Calculated properties

Formula; Symmetry; Case; Method; Remark; Result; expt.
gaseous BF(OH2)⁺; -; doublet, cation of: aquafluoroboron; ωB97X-D3(BJ); -; "B–F interatomic distance 1.274 Å; B–O interatomic distance 1.474 Å; angle subtended at B by F and O 115 deg"; -
cassiterite (tin(IV) oxide); -; In_Sn, in its lowest form at each charge; HSE06; not checked against measurements; "acceptor ionization energy (0/−1) 0.53 eV; pressure coefficient of the energy separation from the VBM up to the (0/-1) level -5 meV/GPa; pressure dependence of the (0/-1) level depth below E_C, d(E_C − E_T)/dP 60 meV/GPa"; -
polar orthorhombic (Pca21) Hf0.5Zr0.5O2; -; (011) film at +1% biaxial strain, one quasi-random Hf16Zr16O64 cell; PBEsol; not checked against measurements; "mean strain-clamped static permittivity, electronic plus ionic 25.3; film k value (static, out-of-plane, fixed strain) 26.4; tr(ε_∞)/3 5.33; ε_11^S (static, a = long axis) 22.1; κ along b (static, fixed strain) 27.7; ε_c at fixed strain (static, polar axis) 26.0"; -
aqueous-phase Si–C scission by HF in the Si(CH2SiH3)F2-CH2SiH3 cluster model of SiC or SiCO; -; 3 further explicit waters, etchant at 1 mol/L, associative path; r2SCAN-D4/SMD//B3LYP-D4; this method missed its lab check; "largest free energy barrier at 25 °C measured from the reactants or any preceding minimum 142.4 kJ mol⁻¹; log10 of the Eyring rate constant per bond (s⁻¹) at 25 °C and 1 M etchant -12.1"; -
clean Ru(0001) surface; -; Ta atom (bonded to 5 Cl, and to 3 Ru of the surface) of intact adsorbed TaCl5, coverage 0.99 per nm²; RPBE ΔSCF on r2SCAN+rVV10 geometries; "not checked against measurements; less sure for a transition metal in a compound"; ΔBE(Ta 4f7/2) vs. Ta bonded to 5 Cl in gas-phase TaCl5, after adding the work function Φ of the adsorbate-free surface -4.58 eV; -
Hf; P63/mmc; -; RPBE; -; cohesive energy (E_coh) 5.89 eV atom⁻¹; Hf (hexagonal, P63/mmc): cohesive energy 6.44 eV per atom
gas-phase dissociation 2-C5F8⁺ → CF3CFCCCF3⁺ + F; -; parent molecule: octafluoro-2-pentyne; ωB97M-V//ωB97X-D3(BJ); not checked against measurements; dissociation energy D_0 2.04 eV; -
wurtzite gallium mononitride; P6_3mc, #186; F_i, charge -1; HSE06; -; "F–Ga distance to the 3 nearest Ga neighbors 1.98 Å; radial force constant k_r between F and each of its 3 nearest Ga neighbours 4.6 eV/Å²; F–N distance to the 3 nearest N neighbors 2.30 Å; radial force constant k_r between F and each of its 3 nearest N neighbours 7.2 eV/Å²; interatomic distance r between F and its 4th–6th closest N atoms 2.42 Å; bond-stretching force constant k between F and its 4th through 6th closest N atoms 5.3 eV/Å²"; -
ruthenium oxide; P4_2/mnm, #136; neutral V_Ru, removed Ru referred to the pure element; r2SCAN+rVV10 on rescaled r2SCAN geometries; "not checked against measurements; run without spin, though r2SCAN would give the crystal moments"; defect formation energy 3.97 eV; -
a single Ir adatom at a B step (with a triangular microfacet), with Ge in every second site of its edge, of Ir(111); -; -; transition-state theory on PBEsol with r2SCAN+rVV10's prefactor; "the same calculation in r2SCAN+rVV10 missed its lab check on barriers; the adatom is metastable, as it's lower once it enters or rearranges the surface; the added element's arrangement is assumed"; "step-down hop rate per path at 25 °C 0.96 s⁻¹; step-down hop rate per path at 100 °C 290 s⁻¹; step-down hop rate per path at 250 °C 200000 s⁻¹; step-down hop rate per path at 400 °C 7.3e+06 s⁻¹"; -
SiBr2/TiSi(210) (Si termination, lattice parameters b < c < a); -; -; detailed balance with unit sticking on RPBE//rev-vdW-DF2; the same calculation in rev-vdW-DF2 missed its lab check on binding energies; "log₁₀ of the desorption rate coefficient in s⁻¹ at 200 °C 0.5; log₁₀ of the desorption rate coefficient in s⁻¹ at 300 °C 3.3; log₁₀ of the desorption rate coefficient in s⁻¹ at 400 °C 5.3"; -
hydroxylated α-Al2O3(0001) with a bridging OH density of 15.3 nm⁻²; -; band of the O-H stretch of OH bonded to two Al (one mode per cell) at the reacting site after the step O-H* + SiH3(NSi2H6) → O-SiH3* + disilazane, 1.4 nm² cell; rev-vdW-DF2; the product may have lower forms; avg. bond length (stretching bonds) 0.971 Å; -
isolated system of one neutral lithium atom and one neutral vanadium atom; -; lowest electronic state found; scalar-relativistic r2SCAN; -; "highest occupied orbital eigenvalue ε_H at 0.7 Å -5.12 eV; highest occupied orbital eigenvalue ε_H at 0.8 Å -4.90 eV; highest occupied orbital eigenvalue ε_H at 0.9 Å -4.74 eV; highest occupied orbital eigenvalue ε_H at 1 Å -4.61 eV; highest occupied orbital eigenvalue ε_H at 1.1 Å -4.06 eV; highest occupied orbital eigenvalue ε_H at 1.2 Å -3.71 eV"; -
exchange reaction MoO2I2(g) + BH3(g) → MoH(O)2I(g) + BH2I(g); -; -; ωB97M-V on a saddle from the learned potential OrbMol-v2; "not checked against measurements; DFT didn't confirm this saddle"; E_el(TS) − E_el(separated reactants) for singlet step 2 of 2 -13.7 kJ mol⁻¹; -
reaction HF + Ge(OH)3(SGeH3) → GeF(OH)3 + SH(GeH3) in aqueous solution; -; undissociated molecules at 1 mol/L in pure water, no explicit solvent; DLPNO-CCSD(T)/CBS//B3LYP-D4 plus ωB97M-V/SMD solvation; "checked against only a few measurements; the continuum hydrates HF too weakly"; reaction Gibbs energy Δ_rG at 25 °C -15.1 kJ mol⁻¹; -
CH3-functionalized a-SiO2 with 4.1 Si-CH3 sites per nm²; -; "surface Si atom (bonded to 4 O, and to C of the adsorbate; 3.3 Å below the adsorbate-free surface's top heavy atom) beside intact adsorbed 1,3-dimethylimidazol-2-ylidene, coverage 0.69 per nm²"; PBEsol ΔSCF on r2SCAN+rVV10 geometries; "its lab check passed, but had no case like this; one small patch, and a learned potential made the glass"; "Si 2p3/2 core-level binding energy (CLBE, from the surface's pre-adsorption vacuum level, aligned to one measured peak) 107.44 eV; Si 2p3/2 CLS relative to the substrate component -0.39 eV"; -
amorphous In-Ga-Zn-O (In:Ga:Zn = 2:1:1); -; "O atom (bonded to 1 In, 1 Ga and 1 Zn; 2.22 Å from the defect) at an O vacancy (charge +2; the missing O was bonded to 3 In and 1 Zn; nearest metals Zn at 2.1 Å, In at 2.2 Å, In at 2.8 Å, In at 2.9 Å and Ga at 3.1 Å)"; r2SCAN; "not checked against measurements; a learned potential made the glass; includes a lasting rearrangement of the glass; without the cell's charged background, about 0.2 eV higher per unit of positive charge; with the core hole its sign may differ"; "initial-state oxygen 1s core-electron binding energy minus its mean value in the film without defects 0.16 eV; O 1s binding energy shift without final-state effects, relative to the same atom in the absence of the defect 0.28 eV"; -
Si–N bond cleavage by F⁻ in the silicon nitride cluster model Si(OH)3-NH2 in aqueous solution; -; 4 further explicit waters, etchant at 1 mol/L, associative path; LC-ωPBE-D3(BJ)/SMD//B3LYP-D4; "this method missed its lab check; ωB97M-V's Si-N barriers are far below those from measured etch rates"; "largest free energy barrier at 25 °C measured from the reactants or any preceding minimum 47.4 kJ mol⁻¹; log10 of the Eyring rate constant per bond (s⁻¹) at 25 °C and 1 M etchant 4.5"; -
amorphous In-Ga-Zn oxide (In:Ga:Zn = 2:1:2); -; "O atom (bonded to 3 In and 1 Ga; 3.12 Å from the defect) at an O vacancy (charge 0; the missing O was bonded to 3 In and 1 Ga; nearest metals Ga at 1.8 Å, In at 2.0 Å, In at 2.4 Å, In at 2.5 Å and Ga at 3.5 Å)"; LAK on r2SCAN geometries; "such values missed their lab check; a learned potential made the glass"; ¹⁷O quadrupolar coupling constant C_Q -2.35 MHz; -
gaseous Ru(MeCp)2; -; name: bis(methylcyclopentadienyl)ruthenium; r2SCAN-D4//ωB97X-D3(BJ); an electronic state is unsure; vertical IE 7.03 eV; -
clean Mo(110) surface; -; "reaction Mo(CO)6 → Mo(CO)5* + CO* at a full inhibitor layer of trimethoxy(phenyl)silane (bound by SiPh(OMe)3 → SiC9H13O3* + ½ H2; 1.3 per nm²), 1.54 nm² cell, gas at 10 Pa"; transition-state theory on rev-vdW-DF2//r2SCAN+rVV10; "not checked against measurements; from a constrained structure, not a true saddle; with estimated vibrations"; "log10 of the net turnover frequency in s⁻¹ at 150 °C, neglecting competing reactions 4.2; log10 of the net turnover frequency in s⁻¹ at 250 °C, neglecting competing reactions 4.2; log10 of the net turnover frequency in s⁻¹ at 350 °C, neglecting competing reactions 4.1"; -
2H-aluminium nitride; -; V_N–C_N pair, charge +1, spin 1/2, about Cs symmetry, nucleus: Al with 3 N at 1.90 to 1.92 Å and 1 C at 1.99 Å, 5.98 Å from the atom with the most spin; HSE06; the isotropic part lacks core polarization; "²⁷Al Fermi contact coupling A_iso 28.7 MHz; b(²⁷Al) = (A_∥ − A_iso)/2 3.79 MHz"; -
polar orthorhombic (Pca21) Hf0.5Zr0.5O2 with La on 6.25% of the cation sites and compensating vacancies on 1.56% of the O sites; -; clamped to the polar phase's (111) plane at +3% biaxial strain, in its own lowest orientation, one quasi-random Hf15Zr15La2O63 cell; r2SCAN+rVV10; not checked against measurements; energy above the polar Pca2_1 film 0.0 meV per formula unit; -
a-InZnO (In:Zn = 1:5); -; O atom (bonded to 2 In and 2 Zn at 1.97 to 2.25 Å), defect-free, quenched sample 2; LAK on r2SCAN geometries; "such values missed their lab check; a learned potential made the glass"; ¹⁷O quadrupolar coupling constant C_Q 1.60 MHz; -
an extra Ag atom in amorphous Na2Si2O5; -; mean over cells' lowest sites; DD-PBE0 on r2SCAN geometries; "not checked against measurements; a learned potential made the glass"; "charge-state transition level (+2/+1) referenced to the VBM 1.60 eV; charge-state transition level (+1/0) referenced to the VBM 5.77 eV; acceptor ionization energy (0/−1) 6.14 eV"; -
bare Cu(111); -; butanethiol adsorbed, 0.88 nm² cell, gas at 10 Pa; transition-state theory on optB88-vdW//r2SCAN+rVV10; not checked against measurements; log10 of the equilibrium fractional coverage by the intact molecule at 250 °C, ignoring reactions -4.1; -
the gas-phase ion-pair formation e⁻ + Ru(CO)2(NH3) → Ru(CO)(NH3)⁻ + CO⁺ + e⁻; -; -; r2SCAN-D4//ωB97X-D3(BJ); not checked against measurements; reaction threshold energy from thermochemistry at 0 K 15.24 eV; -
Sn6Ru4Y; I-42m, #121; r2SCAN structure; PBEsol; -; "G/A (ballistic) across (001) 0.200 ×10¹⁵ S/m²; G/A (ballistic) across (100) 0.184 ×10¹⁵ S/m²; G/A (ballistic) across (110) 0.177 ×10¹⁵ S/m²; G/A (ballistic) across (101) 0.194 ×10¹⁵ S/m²; G/A (ballistic) across (111) 0.189 ×10¹⁵ S/m²"; -
gas-phase oxidative addition CoCp(CO) + Si2H6 → Co(SiH3)2Cp(CO); -; -; r2SCAN-D4//ωB97X-D3(BJ); the same calculation in ωB97M-V missed its lab check on transition metals' reaction enthalpies; ΔH of reaction at 298 K -163.7 kJ mol⁻¹; -
Si(100)-2×1:H, with a single H on every dimer atom; -; tricarbonyl(trimethylenemethane)ruthenium adsorbed, 1.18 nm² cell; transition-state theory on optB88-vdW//r2SCAN+rVV10; not checked against measurements; "lg(k_des/s⁻¹), molecular desorption, T = 150 °C 12.1; lg(k_des/s⁻¹), molecular desorption, T = 250 °C 13.0"; -
bixbyite yttrium(III) oxide; -; V_O–V_O pair, charge +1, spin 1/2, about C2 symmetry, nucleus: Y with 4 O at 2.23 to 2.24 Å, with the most spin; r2SCAN on HSE06 geometries; -; Voronoi spin population of the atom 0.170 electrons; -
amorphous InGaZnO4 (cooled at 270 K/ps); -; O atom (neighbours Ga at 1.87 Å (which has 4 O), Ga at 2.09 Å (5 O), Zn at 2.15 Å (4 O), Zn at 2.29 Å (5 O), In at 2.32 Å (6 O)), defect-free, quenched sample 4, rearranged to a lower form, 1 eV broadening, energy scale calibrated to ZnO's measured peak; r2SCAN with half a core hole; "not checked against measurements; a learned potential made the glass"; "O K-edge σ_abs at peak 1 of 3 1.51 Mb; X-ray absorption cross-section σ at the 2nd of 3 O K-edge peaks 1.09 Mb; O K-edge absorption cross section at the 3rd of 3 peaks 0.93 Mb"; -